Compound & Space group & Case & Method & Remark & Surface formation energy [J/m^2] \\
\hline
GeSc$_2$SeTe$_3$ (100) surface & Imm2, no. 44 & film thickness 8.6 Å & GGA-PBE & doubtful: it includes the strain energy of another functional's geometry & 0.2 \\
CoPd & R-3m & (11-20) surface, 6.6 Å film & GGA-PBEsol & - & 2.1 \\
SnGaMn (100) surface & P4/nmm, no. 129 & film thickness 4.0 Å & LDA & - & 1.3 \\
NiCoGeSi (010) surface & Pmc2$_1$, no. 26 & film thickness 5.7 Å & SevenNet-l3i5 (machine-learned potential) & - & 1.7 \\
Cu$_2$Th (10-11) surface & P6/mmm, no. 191 & film thickness 10.1 Å & GGA-PBEsol & - & 1.4 \\
S & Cmmm & (001) surface, 10.3 Å film & r²SCAN & doubtful: it includes the strain energy of another functional's geometry & 0.0 \\
TiSe (100) surface & Pnma, no. 62 & film thickness 12.8 Å & LDA & doubtful: it includes the strain energy of another functional's geometry & 2.0 \\
Ga$_5$PAs$_4$ (11-20) surface & R3m, no. 160 & film thickness 7.9 Å & PET-OMAD-S+D3(BJ) (machine-learned potential) & - & 1.0 \\
CoPtNi & Imm2 & (100) surface, 5.3 Å film & EAM (force field) & - & 2.6 \\
wurtzite CdTe (10-10) surface & - & film thickness 12.1 Å & AM05 & doubtful: it includes the strain energy of another functional's geometry & 0.2 \\
InAlPSb & R3m & (11-20) surface, 8.5 Å film & PET-OMat-S (machine-learned potential) & - & 0.5 \\
Hf$_2$S (10-10) surface & P6$_3$/mmc, no. 194 & film thickness 11.7 Å & GGA-PBEsol & doubtful: it includes the strain energy of another functional's geometry & 2.3 \\
AlInN$_2$ (11-20) surface & P3m1, no. 156 & film thickness 6.6 Å & LDA & - & 1.7 \\
AlScN$_2$ (110) surface & P4/mmm, no. 123 & film thickness 6.5 Å & GGA-PBE & - & 1.0 \\
MnP (100) surface & Pnma, no. 62 & film thickness 10.3 Å & SevenNet-l3i5 (machine-learned potential) & - & 2.3 \\
AlCoFe$_2$ (110) surface & P4/mmm, no. 123 & film thickness 3.9 Å & GGA-PBEsol & - & 2.3 \\